PET-OMat-S (machine-learned potential) gives BeCu2S2 (I4/mmm) a mean atomic volume of 14.5 Å³ per atom.